Calculated properties

| Compound | Case | Theory | Hirshfeld charge on the Sr atom [e] | Hirshfeld charge on the F atom [e] |
|---|---|---|---|---|
| gaseous SrF⁻ | singlet, anion of: strontium monofluoride | ωB97X-D3(BJ) | -0.46 | -0.54 |
| gaseous SrF⁺ | singlet, cation of: strontium monofluoride | ωB97X-D3(BJ) | 1.43 | -0.43 |